Calculated properties

| compound | space group | theory | remark | formation energy referenced to the P2/m phases of Sr4PSbI2 and Sr4PSbCl2 [meV atom⁻¹] |
|---|---|---|---|---|
| monoclinic Sr4PSbICl | P2/m, monoclinic | PET-MAD-S 1.6 (machine-learned potential) | doubtful: the cell and its end members may not have kept one structure | 30.13 |